Task: estimate the DFT-r2SCAN result for CdHg₃S₃Te (space group Pmn2₁).
Answer: Cd–neighbour distance averaged over the 4 closest atoms 2.624 Å

Task: estimate the DFT-r2SCAN result for CdInKMgS₂Se₂ (space group C2).
Answer: Cd–neighbour distance averaged over the 4 closest atoms 2.651 Å and Mg–neighbour distance averaged over the 4 closest atoms 2.556 Å